First-principles data

RPBE on r²SCAN geometries gives Ga diffusion via vacancies in Al$_3$Ni$_2$ [P-3m1] (Al-site substitutional–vacancy pair, vacancy also on the Al site) (remark: not checked against measurements) a vacancy–solute binding energy, positive for attraction of 0.08 eV.
RPBE on r²SCAN geometries predicts that Bi diffusion via vacancies in Ti$_2$CN [I4$_1$/amd] (atomically ordered alloy, impurity substituting for titanium and paired with a vacant titanium site) (remark: not checked against measurements) has a vacancy–solute binding energy, positive for attraction of 0.39 eV.
optB86b-vdW on r²SCAN geometries predicts that Cr diffusion via vacancies in ZrB$_2$ [P6/mmm] (Zr-site substitutional–vacancy pair, vacancy also on the Zr site) (remark: not checked against measurements; may not be converged with the cell's size) has a vacancy–solute binding energy, positive for attraction of 0.36 eV.
RPBE on r²SCAN geometries gives Pt diffusion via vacancies in W$_2$C [P-31m] (W-site substitutional–vacancy pair, vacancy also on the W site) (remark: not checked against measurements) a vacancy–solute binding energy, positive for attraction of 0.30 eV.
optB86b-vdW on r²SCAN geometries predicts that Bi diffusion via vacancies in HfN [Fm-3m] (Hf-site substitutional–vacancy pair, vacancy also on the Hf site) (remark: not checked against measurements) has a vacancy–solute binding energy, positive for attraction of 0.32 eV.
optB86b-vdW on r²SCAN geometries predicts that In diffusion via vacancies in NbN [P-6m2] (Nb-site substitutional–vacancy pair, vacancy also on the Nb site) (remark: not checked against measurements) has a vacancy–solute binding energy, positive for attraction of 0.46 eV.
optB86b-vdW on r²SCAN geometries gives Ta diffusion via vacancies in TiRu [Pm-3m] (starting from Ta_Ru + V_Ru, lowest-energy pair with Ta moved to the Ti site) (remark: not checked against measurements; the host rearranges differently round the pair and the lone vacancy) a vacancy–solute binding energy, positive for attraction of -0.52 eV.
PBEsol on r²SCAN geometries predicts that La diffusion via vacancies in Nb$_2$N [P-31m] (Nb-site substitutional–vacancy pair, vacancy also on the Nb site) (remark: not checked against measurements) has a vacancy–solute binding energy, positive for attraction of 1.18 eV.
optB86b-vdW on r²SCAN geometries gives Ag migration by the vacancy mechanism in Mo3Al [Pm-3n] (on Mo's site, paired with a vacancy of Mo) (remark: not checked against measurements) a vacancy–solute binding energy, positive for attraction of 1.34 eV.
r²SCAN predicts that Cr diffusion via vacancies in AlRh [Pm-3m] (Al-site substitutional–vacancy pair, vacancy also on the Al site) (remark: not checked against measurements) has a vacancy–solute binding energy, positive for attraction of -0.07 eV.
PBEsol on r²SCAN geometries gives Zr diffusion via vacancies in VN [P-6m2] (V-site substitutional–vacancy pair, vacancy also on the V site) (remark: not checked against measurements; a structure wasn't relaxed in its final electronic state) a vacancy–solute binding energy, positive for attraction of 1.02 eV.
PBEsol on r²SCAN geometries predicts that Ta diffusion via vacancies in Al$_3$Ru$_2$ [I4/mmm] (Al-site substitutional–vacancy pair, vacancy also on the Al site) (remark: not checked against measurements; a lower, disordered structure isn't counted) has a vacancy–solute binding energy, positive for attraction of 0.08 eV.
optB86b-vdW on r²SCAN geometries gives Nb diffusion via vacancies in HfC [Fm-3m] (Hf-site substitutional–vacancy pair, vacancy also on the Hf site) (remark: not checked against measurements) a vacancy–solute binding energy, positive for attraction of 0.23 eV.
r²SCAN gives W diffusion via vacancies in AlOs [Pm-3m] (starting from W_Os + V_Os, lowest-energy pair with W moved to the Al site) (remark: not checked against measurements; may not be converged with the cell's size; the host rearranges differently round the pair and the lone vacancy) a vacancy–solute binding energy, positive for attraction of 1.04 eV.
r²SCAN predicts that Bi diffusion via vacancies in Nb$_4$N$_3$ [I4/mmm] (Nb-site substitutional–vacancy pair, vacancy also on the Nb site) (remark: not checked against measurements; the host rearranges differently round the pair and the lone vacancy) has a vacancy–solute binding energy, positive for attraction of 2.05 eV.
PBEsol on r²SCAN geometries gives Sn migration by the vacancy mechanism in TiB2 [P6/mmm] (on Ti's site, paired with a vacancy of Ti) (remark: not checked against measurements; may not be converged with the cell's size) a vacancy–solute binding energy, positive for attraction of 0.56 eV.
PBEsol on r²SCAN geometries gives K migration by the vacancy mechanism in Ta2AlC [P63/mmc] (on Al's site, paired with a vacancy of Al) (remark: not checked against measurements) a vacancy–solute binding energy, positive for attraction of 0.50 eV.
optB86b-vdW on r²SCAN geometries predicts that Na migration by the vacancy mechanism in IrAl [Pm-3m] (on Ir's site, paired with a vacancy of Ir) (remark: not checked against measurements) has a vacancy–solute binding energy, positive for attraction of 0.01 eV.
RPBE on r²SCAN geometries predicts that K diffusion via vacancies in ScAl$_3$ [Pm-3m] (Al-site substitutional–vacancy pair, vacancy also on the Al site) (remark: not checked against measurements) has a vacancy–solute binding energy, positive for attraction of 0.88 eV.
RPBE on r²SCAN geometries gives Ge diffusion via vacancies in MoC [P-6m2] (C-site substitutional–vacancy pair, vacancy also on the C site) (remark: not checked against measurements) a vacancy–solute binding energy, positive for attraction of 0.20 eV.
PBEsol on r²SCAN geometries predicts that Y diffusion via vacancies in TiC [Fm-3m] (Ti-site substitutional–vacancy pair, vacancy also on the Ti site) (remark: not checked against measurements) has a vacancy–solute binding energy, positive for attraction of 1.05 eV.
r²SCAN predicts that Zr migration by the vacancy mechanism in NbB2 [P6/mmm] (on Nb's site, paired with a vacancy of Nb) (remark: not checked against measurements; the ideal crystal is unstable in this method) has a vacancy–solute binding energy, positive for attraction of 0.02 eV.
optB86b-vdW on r²SCAN geometries predicts that K diffusion via vacancies in AlRu [Pm-3m] (Al-site substitutional–vacancy pair, vacancy also on the Al site) (remark: not checked against measurements; a structure wasn't relaxed in its final electronic state; the vacancy wasn't relaxed in its final electronic state; in the lowest pair an atom of Ru has filled the Al vacancy and left its own site empty) has a vacancy–solute binding energy, positive for attraction of 1.46 eV.
PBEsol on r²SCAN geometries predicts that La diffusion via vacancies in MoP [P-6m2] (Mo-site substitutional–vacancy pair, vacancy also on the Mo site) (remark: not checked against measurements; a structure wasn't relaxed in its final electronic state) has a vacancy–solute binding energy, positive for attraction of 0.49 eV.